Calculated properties

Compound  Space group  Case  Theory  Remark  Result  measured
indium gallium sulfide (InGaS2)  #31  -0.8% uniaxial strain along [010]  PET-OMat-S (machine-learned potential)  doubtful: it relaxed to a cell whose proportions differ from the given one's by over 8%  average κL at 300 K 6.724 W m⁻¹ K⁻¹; directionally averaged lattice thermal conductivity at 300 K without isotope scattering 6.753 W m⁻¹ K⁻¹  -
CdI2-type SiS2  -  -  PET-MAD-S 1.6+D3(BJ) (machine-learned potential)  -  average κL at 300 K 20.27 W m⁻¹ K⁻¹; phonon thermal conductivity κph in the plane normal to c at 300 K 29.27 W m⁻¹ K⁻¹; κL,c(300 K) 2.283 W m⁻¹ K⁻¹; directionally averaged lattice thermal conductivity at 300 K without isotope scattering 20.50 W m⁻¹ K⁻¹  -
magnesium zinc oxide (Mg4ZnO5)  #139  at 3 GPa  r²SCAN  -  average κL at 300 K 25.96 W m⁻¹ K⁻¹; phonon thermal conductivity κph in the plane normal to c at 300 K 29.24 W m⁻¹ K⁻¹; directionally averaged lattice thermal conductivity at 300 K without isotope scattering 27.41 W m⁻¹ K⁻¹  -
M-YTaO4  C2/c  -  PET-OMAD-S (machine-learned potential)  -  average κL at 300 K 5.131 W m⁻¹ K⁻¹; directionally averaged lattice thermal conductivity at 300 K without isotope scattering 5.133 W m⁻¹ K⁻¹  -
MgO  Fm-3m  -  r²SCAN  -  average κL at 300 K 58.83 W m⁻¹ K⁻¹; directionally averaged lattice thermal conductivity at 300 K without isotope scattering 67.45 W m⁻¹ K⁻¹  thermal conductivity = 37.7 W/(m K) (298 K)
beryllium mercury sulfide (BeHgS2)  #115  -  r²SCAN  -  average κL at 300 K 4.026 W m⁻¹ K⁻¹; phonon thermal conductivity κph in the plane normal to c at 300 K 5.210 W m⁻¹ K⁻¹; directionally averaged lattice thermal conductivity at 300 K without isotope scattering 4.049 W m⁻¹ K⁻¹  -
HfSeS  #156  1 + 1 superlattice  rev-vdW-DF2  -  average κL at 300 K 10.23 W m⁻¹ K⁻¹; phonon thermal conductivity κph in the plane normal to c at 300 K 13.95 W m⁻¹ K⁻¹; directionally averaged lattice thermal conductivity at 300 K without isotope scattering 10.33 W m⁻¹ K⁻¹  -
chalcopyrite BeSiN2  #122  -  PET-OMat-S (machine-learned potential)  -  average κL at 300 K 157.6 W m⁻¹ K⁻¹; phonon thermal conductivity κph in the plane normal to c at 300 K 150.9 W m⁻¹ K⁻¹; κL,c(300 K) 171.0 W m⁻¹ K⁻¹; directionally averaged lattice thermal conductivity at 300 K without isotope scattering 164.5 W m⁻¹ K⁻¹  -
bismuth oxide (Bi2O3)  #167  -  PET-OMat-S+D3(BJ) (machine-learned potential)  -  average κL at 300 K 2.687 W m⁻¹ K⁻¹; phonon thermal conductivity κph in the plane normal to c at 300 K 2.636 W m⁻¹ K⁻¹; κL,c(300 K) 2.788 W m⁻¹ K⁻¹; directionally averaged lattice thermal conductivity at 300 K without isotope scattering 2.687 W m⁻¹ K⁻¹  -
rubidium platinum selenide (RbPt2Se3)  #166  -  PET-OMat-S (machine-learned potential)  -  average κL at 300 K 1.635 W m⁻¹ K⁻¹; phonon thermal conductivity κph in the plane normal to c at 300 K 2.290 W m⁻¹ K⁻¹; κL,c(300 K) 0.326 W m⁻¹ K⁻¹; directionally averaged lattice thermal conductivity at 300 K without isotope scattering 1.695 W m⁻¹ K⁻¹  -
cesium titanium fluoride (Cs2TiF6)  #164  -  PET-OMat-S (machine-learned potential)  -  average κL at 300 K 0.667 W m⁻¹ K⁻¹; phonon thermal conductivity κph in the plane normal to c at 300 K 0.729 W m⁻¹ K⁻¹; κL,c(300 K) 0.543 W m⁻¹ K⁻¹; directionally averaged lattice thermal conductivity at 300 K without isotope scattering 0.668 W m⁻¹ K⁻¹  -
beryllium zinc sulfide (BeZnS2)  #115  at 1.5 GPa  PET-OMat-S (machine-learned potential)  -  average κL at 300 K 26.45 W m⁻¹ K⁻¹; phonon thermal conductivity κph in the plane normal to c at 300 K 30.07 W m⁻¹ K⁻¹; κL,c(300 K) 19.22 W m⁻¹ K⁻¹; directionally averaged lattice thermal conductivity at 300 K without isotope scattering 29.15 W m⁻¹ K⁻¹  -
gallium aluminum phosphide (Ga3AlP4)  #38  -  PET-MAD-S 1.6 (machine-learned potential)  -  average κL at 300 K 45.58 W m⁻¹ K⁻¹; directionally averaged lattice thermal conductivity at 300 K without isotope scattering 47.00 W m⁻¹ K⁻¹  -
lanthanum lutetium oxide (LaLuO3)  #148  -  PET-OMat-S+D3(BJ) (machine-learned potential)  -  average κL at 300 K 6.932 W m⁻¹ K⁻¹; phonon thermal conductivity κph in the plane normal to c at 300 K 7.217 W m⁻¹ K⁻¹; κL,c(300 K) 6.362 W m⁻¹ K⁻¹; directionally averaged lattice thermal conductivity at 300 K without isotope scattering 6.933 W m⁻¹ K⁻¹  -
GaAl2As2Sb  #44  +2.4% biaxial strain in the (010) plane  PET-OMAD-S (machine-learned potential)  -  average κL at 300 K 23.61 W m⁻¹ K⁻¹; directionally averaged lattice thermal conductivity at 300 K without isotope scattering 23.91 W m⁻¹ K⁻¹  -
magnesium cadmium sulfide (MgCd3S4)  #215  -  PET-OMAD-S (machine-learned potential)  -  average κL at 300 K 8.852 W m⁻¹ K⁻¹; directionally averaged lattice thermal conductivity at 300 K without isotope scattering 9.165 W m⁻¹ K⁻¹  -